We ran r²SCAN on Ba3SrCu4O8 in No. 8 and found that its shortest distance from Cu to its first shell of neighbours is 1.864 Å.